First-principles data

- Pt2HfO6 in Pmn21: r2SCAN, quasi-harmonic to first order r²SCAN orientation-averaged coefficient of linear thermal expansion at 300 K 3.6 10⁻⁶/K, mean linear CTE (300–1000 K, r2SCAN) 4.9 10⁻⁶/K, average Grüneisen parameter at 300 K (r2SCAN) 0.92, thermal pressure coefficient αK_T at 300 K calculated with r²SCAN 2.42 MPa/K
- RbZr2N3 in P-3m1: hybrid DFT (HSE06) atomic volume 14.7 Å³/atom
- Mo3O8F2 in P1: DFT (r2SCAN) bulk elastic modulus 39 GPa
- RuPtAl2 in P4/mmm: DFT (r2SCAN) formation energy from the elements -0.98 eV atom⁻¹